Simulation summary

| compound | symmetry | system | theory | remark | result |
|---|---|---|---|---|---|
| ZnLiPd6Pt4 | I4/mmm, #139 | - | GGA-PBEsol | - | lowest zone-centre optic mode frequency (negative when imaginary) 61.62 cm⁻¹ |
| HgRb2SiSe4 | I-42m, #121 | lattice parameters set to K2HgSiSe4 values | HSE06+BSE | - | binding energy of the lowest zero-momentum exciton 0.471 eV; lowest dipole-allowed exciton energy 2.491 eV |
| PtNiO4 | C2/m | - | rVV10 | doubtful: the gap is so narrow that the bands may be inverted | conduction-band effective mass 0.96 mₑ |
| A15 IrV3 | - | (111) plane strained biaxially by +1.2% | GGA-PBEsol | - | average DOS within approximately ±0.2 eV of the Fermi level 0.668 states/eV per atom; strain energy per atom 4.875 meV atom⁻¹; mean in-plane stress (negative in compression) 4.858 GPa |